{"compound": "organosilicate glass (SiCOH) with one methyl group to each Si (modelled as Si22C22O33H66)", "system": "one CO molecule, at one cell's lowest site, centred 2.43 Å from the nearest atom of the undisturbed glass, closest contact O to H 2.67 Å", "method": "r2SCAN on r2SCAN+rVV10 geometries", "remark": "not checked against measurements; the glass is a bond-switching model", "incorporation energy E_inc (free-gas reference, negative means bound) [eV]": -0.03}
{"compound": "Ru atom inserted into amorphous Zn2SiO4", "system": "charge +1, Fermi level at mid-gap, mean over cells' lowest sites", "method": "DD-PBE0 on r2SCAN geometries", "remark": "not checked against measurements; a learned potential made the glass", "solution energy relative to a free ruthenium atom [eV]": -3.58}
{"compound": "organosilicate glass (SiCOH) with two methyl groups to three Si (modelled as Si27C18O45H54)", "system": "one H2O molecule, at one cell's lowest site, centred 2.92 Å from the nearest atom of the undisturbed glass, closest contact H to O 2.07 Å", "method": "rev-vdW-DF2 on r2SCAN+rVV10 geometries", "remark": "not checked against measurements; the glass is a bond-switching model", "incorporation energy E_inc (free-gas reference, negative means bound) [eV]": -0.38}
{"compound": "hexagonal titanium aluminum nitride Ti2AlN", "space_group": "P63/mmc", "system": "Mo_Al defect", "method": "RPBE on r2SCAN geometries", "remark": "not checked against measurements", "solution energy of Mo relative to bulk Mo and bulk Al [eV]": 1.33}
{"compound": "cubic Al-Sc compound Al3Sc", "space_group": "Pm-3m", "system": "Nb_Al defect, rich limits set by the pure elements or spontaneous vacancies, ignoring other compounds", "method": "r²SCAN", "remark": "not checked against measurements", "Nb impurity formation energy in the Al-rich limit, referenced to bulk Nb [eV]": 0.98, "Nb impurity formation energy in the Sc-rich limit, referenced to bulk Nb [eV]": 0.32}
{"compound": "an extra Na atom in amorphous SiO2", "system": "charge +1, Fermi level at mid-gap, mean over cells' lowest sites", "method": "r2SCAN+rVV10 on r2SCAN geometries", "remark": "not checked against measurements; a learned potential made the glass", "dissolution energy relative to bulk Na [eV]": -1.94, "solution energy relative to a free sodium atom [eV]": -3.08}
{"compound": "amorphous HfO2", "system": "one Ar atom, at one cell's lowest site, centred 2.48 Å from the nearest atom of the undisturbed glass, closest contact Ar to O 2.66 Å", "method": "rev-vdW-DF2 on r2SCAN+rVV10 geometries", "remark": "not checked against measurements; a learned potential made the glass", "incorporation energy E_inc (free-gas reference, negative means bound) [eV]": 0.93}
{"compound": "TaN", "space_group": "P-62m", "system": "interstitial Cl, most stable site, Cl taken from Cl2 gas", "method": "PBEsol on rescaled r2SCAN geometries", "remark": "not checked against measurements; the small cell strains the interstitial, raising its energy", "E_sol (no ZPE) [eV]": 6.38, "solution energy with zero-point vibrational energy (ZPVE) evaluated at the r2SCAN level [eV]": 6.44}